Simulation summary

Compound	System	Theory	Remark	Result
F-decorated Si dangling-bond defect (two Si-Si back bonds, one Si-O back bond) close to the Si(001)-HfSiO4 interface	in the silicon, 0.7 Å away from interface 1 with HfSiO4, top (001) face	HISS	one site in one model; the site was built around H, so may be tight; a lower structure may be missing; not checked against measurements	passivation reaction energy (negative if exothermic) exchanging atoms with F2 molecules (Fermi level at mid-gap of Si) -5.51 eV; passivation reaction energy (negative if exothermic) from HF, releasing 1/2 H2 (Fermi level at mid-gap of Si) -2.47 eV
an N vacancy with added F near the interface of Al2SiO5 on GaN(0001)	1.5 Å into the GaN from interface 1, the Ga face, (0001), of GaN against Al2SiO5	HISS	one site in one model; the defect moves or rebonds away from this site; includes a wider rearrangement of the stack; not checked against measurements	passivation reaction energy (negative if exothermic) exchanging atoms with F2 molecules (Fermi level at mid-gap of GaN) -2.58 eV; passivation reaction energy (negative if exothermic) from HF, releasing 1/2 H2 (Fermi level at mid-gap of GaN) 0.46 eV